Calculated properties

formula & symmetry & functional & remark & CBM effective mass [m_e] \\
\hline
rhombohedral Ca2PI & R3m & TASK & - & 0.67 \\
monoclinic potassium barium gallium oxide KBaGaO3 & C2/m & r2SCAN & - & 0.55 \\
rhombohedral ScLi2O6Cl & R-3 & PBEsol & - & 1.23 \\
rhombohedral InScSSe & R3m & mTASK & - & 0.39 \\
PbHg3Se2Te2 & Cm & r2SCAN & - & 0.24 \\
SrCdAsI & R-3m & TASK & - & 0.17 \\
triclinic SnC2N2O2 & P-1 & mBJ & - & 2.01 \\
orthorhombic Zn3Te2O & Cmc21 & r2SCAN & - & 0.13 \\
Li2YRhO4 & P2/m & TASK & doubtful & 2.14 \\
cubic lead aluminum tantalum oxide Pb2AlTaO6 & Fm-3m & r2SCAN & - & 0.28 \\
orthorhombic AlCd2PN4 & Pmn21 & HSE06 & - & 0.31 \\
half-Heusler HfPtPb & F-43m & r2SCAN & - & 0.73 \\
InGa3Al2N6 & P3m1 & r2SCAN+D4 & - & 0.23 \\
tetragonal TaBaNO2 & P4mm & r2SCAN & - & 0.51 \\
tetragonal ordered Ga0.8Al0.2As & I-4 & r2SCAN & - & 0.07 \\
rhombohedral Zn3Mg2S2Se3 & R3m & PBEsol & - & 0.15 \\
monoclinic TlNaSe2S & Cm & WC & - & 0.23 \\
monoclinic AlLiTe2O8 & C2/m & r2SCAN+D3(BJ) & - & 0.45 \\
BaSrTlTaO6 & F-43m & r2SCAN+D3(BJ)-ATM & - & 0.36 \\
monoclinic Sb2Se2ICl & C2/m & HSE06+D3(BJ) & - & 0.25 \\
cubic potassium barium antimonide KBaSb & F-43m & r2SCAN-L & doubtful & 0.25 \\
orthorhombic ZnCd3Te2S2 & Pmm2 & PBEsol & - & 0.07 \\
orthorhombic barium magnesium oxide BaMg3O4 & Cmmm & PBEsol & - & 0.29 \\
monoclinic Cd2Pb4Se3Te3 & Cm & AM05 & doubtful & 0.19 \\